Computed values

monoclinic Zn3PBr2F [Pm] was studied in r2SCAN+rVV10, where its hole mass (along b) equals 0.18 m_e, its hole mass (at 2° from [10−1]) equals 2.2 m_e and its hole mass (at 6° from [101]) equals 2.9 m_e.
rhombohedral Pd3CuAl4 [R3] was studied in r2SCAN, where its reflectance (450 nm) equals 55 %, its reflectance (550 nm) equals 46 %, its reflectance (633 nm) equals 51 % and its reflectance (650 nm) equals 52 %.
trigonal RbMgRhCl6 [P312] was studied in r2SCAN+rVV10, where its mean Bader basin volume (Rb) equals 28.3 Å³, its mean Bader basin volume (Mg) equals 5.4 Å³, its mean Bader basin volume (Rh) equals 13.2 Å³ and its mean Bader basin volume (Cl) equals 29.9 Å³.
Within r2SCAN, tetragonal PtAg4Au [P4/mmm] is found to have a resistivity times mean free path along worst axis of 13.3 ×10⁻¹⁶ Ω m².